Simulation summary

formula, symmetry, theory, remark, result
TaMo3Ir2Co2, #42, PET-OMat-S (machine-learned potential), -, K_0 256 GPa
Ba2GeSe2S2, #11, SevenNet-l3i5 (machine-learned potential), without LO-TO splitting, maximum zone-center phonon frequency (no LO-TO splitting) 350 cm⁻¹